Calculated properties

formula  symmetry  system  functional  remark  result
BeGeAs₂  P3m1, no. 156  neutral As antisite on the Ge site, 36-atom simulation cell, with respect to the elemental phases  PBEsol  -  formation energy 0.89 eV
4H-Cu  P63/mmc  (0001) surface, 14.5 Å film  PBEsol  -  density of states within about 0.2 eV of the Fermi level 0.329 states/eV per atom
PdPtAs₄  P2₁/c, no. 14  -  WC  -  density of states within about 0.4 eV of the Fermi level 0.160 states/eV per atom
NbW₃C₄  Imm2, no. 44  (100) face, 5.9 Å thick film  PET-OMat-S (machine-learned potential)  -  surface energy 3.29 J/m²
diarsenic trioxide  Fdd2, no. 43  2D form, number of layers: 3  PBE+D2  -  ionization energy 6.07 eV
Si2GeSn  P3m1  (11-20) surface, 8.1 Å film, hydrogen-capped  r2SCAN  -  calculated band gap 1.61 eV
laffittite (AgHgAsS₃)  -  neutral Ag-site vacancy, 36-atom simulation cell, with respect to the elemental phases  r2SCAN  -  formation energy 1.15 eV
ordered Mg₀.₅Zn₀.₅O  Pmc2₁, no. 26  (010) face, 5.6 Å thick film  HSE06@PBE  -  electron affinity 2.94 eV
indium bismuthide  -  (100)-oriented film, ≈12-Å-thick layer  WC  doubtful  density of states within about 0.2 eV of the Fermi level 0.538 states/eV per atom
β-germanium(IV) nitride  -  (0001) face, 7.7 Å thick film  SCAN  doubtful: it includes the strain energy of another functional's geometry  surface energy 2.29 J/m²
GeSi₄C₄Sn  Cm, no. 8  neutral C-site vacancy (site 1 of 4), 30-atom simulation cell, with respect to the elemental phases  r2SCAN  -  formation energy 1.37 eV
Y₂ScAlO₆  P6̄m2, no. 187  (112̄0) face, 5.3 Å thick film  PBEsol  -  ionization energy 4.87 eV